Simulation summary

## amorphous In-Ga oxide (In:Ga = 2:1), O atom (bonded to 4 In at 2.11 to 2.18 Å) (the lower in coupling of 2 such), defect-free, quenched sample 5
LAK on r2SCAN geometries results
remark: such values missed their lab check; a learned potential made the glass
¹⁷O C_Q: 2.00 MHz